DFT results

zinc-blende SiGe in F-43m, B on Si's site next to interstitial O, an ordered alloy, charge -1, C1 but nearly Cs symmetry, local vibrational mode: the 2nd highest of 6, mainly a stretch of Ge-B | DFT (r2SCAN) (remark: the structure may be metastable in r2SCAN) | ¹¹B→¹⁰B isotope shift of the harmonic frequency for the defect's B atom: 26.5 cm⁻¹
wurtzite ZnO in P6_3mc, complex formed by Cu replacing Zn and interstitial Li, charge 0, Cs symmetry, local vibrational mode: the 6th highest of 7, mostly of atoms other than the defect's Li, in a phonon gap | DFT (r2SCAN) (remark: its lab check passed, but had no case like this) | harmonic frequency shift on replacing the defect's ⁷Li with ⁶Li: 1.0 cm⁻¹
alpha-quartz GeO2 in P3_121, complex formed by Al replacing Ge and interstitial H, charge 0, C1 symmetry, local vibrational mode: the 3rd highest of 6, in a phonon gap | DFT (r2SCAN) (remark: its lab check passed, but had no case like this) | change in harmonic wavenumber upon deuteration at the defect's H site: -19.1 cm⁻¹ | ratio of harmonic wavenumbers before and after replacing the H atom in the defect with deuterium: 1.029 | harmonic wavenumber shift Δν for ¹⁸O-for-¹⁶O substitution at one oxygen atom 0.98 Å from the defect's hydrogen: -5.2 cm⁻¹
HfSiO4 in I41/amd, B on Si's site next to La on Hf's site, charge -1, Cs symmetry, local vibrational mode: the 2nd highest of 2, mostly of atoms other than the defect's B, in a phonon gap | DFT (r2SCAN) (remark: its lab check passed, but had no case like this; may lie within the host's longitudinal optical band) | ¹¹B→¹⁰B isotope shift of the harmonic frequency for the defect's B atom: 2.7 cm⁻¹
2H-WS2 in P6_3/mmc, complex formed by N replacing S and N replacing S, 2H polytype, at the measured lattice, charge 0, Cs symmetry, local vibrational mode: the 4th highest of 8, shared by the defect's N and N | DFT (r2SCAN) | change in harmonic vibrational wavenumber upon ¹⁵N labeling of both ¹⁴N atoms in the defect: -18.9 cm⁻¹
cubic Y2O3 in Ia-3, Al on Y's site next to N on O's site, charge 0, C1 symmetry, local vibrational mode: the highest of 2 | DFT (r2SCAN) (remark: its lab check passed, but had no case like this; may lie within the host's longitudinal optical band) | change in harmonic vibrational frequency on ¹⁵N labelling of the ¹⁴N atom of the defect: -0.6 cm⁻¹
HfO2 (hafnium oxide) in Pca2_1, C replacing O, charge +3, at a 4-fold site of O, C1 symmetry, local vibrational mode: the 2nd highest of 2, an asymmetric O-C-O stretch | DFT (r2SCAN) (remark: its lab check passed, but had no case like this) | ¹²C→¹³C isotope shift of the harmonic frequency for the defect's C atom: -25.0 cm⁻¹ | harmonic wavenumber shift Δν for ¹⁸O-for-¹⁶O substitution at one oxygen atom 1.40 Å from the defect's carbon: -12.8 cm⁻¹
alpha-GaN, complex formed by B replacing Ga and interstitial F, charge -1, C3v symmetry, local vibrational mode: the 6th highest of 7, 2-fold degenerate, in a phonon gap | DFT (r2SCAN) (remark: its lab check passed, but had no case like this) | ¹¹B→¹⁰B isotope shift of the harmonic frequency for the defect's B atom: 3.9 cm⁻¹